Calculations on tetragonal Ag1 F1 Pb1 Se1 (P4/nmm) with GGA-PBEsol yield an elastic constant C13 of 54.15 GPa, an elastic constant C33 of 73.11 GPa, an elastic constant C44 of 29.08 GPa, a Poisson's ratio (Hill average) of 0.336, a longitudinal speed of sound in a polycrystal of 3.365 km/s and a transverse speed of sound in a polycrystal of 1.673 km/s.
Calculations on Rb2NiBrCl2I (Amm2) with r²SCAN yield a computed smallest direct gap of 0.839 eV.
Calculations on tetragonal platinum telluride (Pt<sub>4</sub>Te) (P-42<sub>1</sub>c) with GGA-PBEsol yield a volume of 17.0 Å³ per atom.
With r²SCAN, we obtain for UHg2 (P6/mmm) (remark: doubtful) a lowest optical phonon at the zone centre (negative if imaginary) of 49.21 cm⁻¹.
Calculations on tetragonal sodium terbium oxide (NaTbO<sub>2</sub>) (I4<sub>1</sub>/amd) with GGA-PBEsol yield a volume of 13.6 Å³ per atom.
With DFT-LDA, we obtain for Mg2TaN3 (C2/c) (-1.5% uniaxial strain along [010]) a mean electron mass of 0.57 electron masses.
With r²SCAN, we obtain for monoclinic Ga2 Ge1 O5 (C2/c) a mean distance from the Ga site to its first shell of neighbours of 2.146 Å.
Calculations on orthorhombic Mo<sub>2</sub>Co<sub>5</sub>Rh intermetallic (Amm2) ((010) plane strained biaxially by +1%) with r²SCAN yield a computed band gap of 0.00 eV.
Calculations on orthorhombic NbMoCu<sub>3</sub>Al<sub>3</sub> intermetallic (Pmm2) with MACE-MPA-0 (machine-learned potential) yield a bulk modulus of 136 GPa.
Calculations on tetragonal hafnium titanium silicide (HfTiSi) (P4/nmm) with SCAN+rVV10 yield a volume of 16.9 Å³ per atom.
Calculations on Ru6PtNi2 (P-3m1) (at 6 GPa) with r²SCAN yield a computed band gap of 0.00 eV.
Calculations on cubic chromium germanide (Cr<sub>3</sub>Ge) (Pm-3n) ((111) plane strained biaxially by -1.5%) with PET-OMAD-S (machine-learned potential) yield a volume of 11.4 Å³ per atom.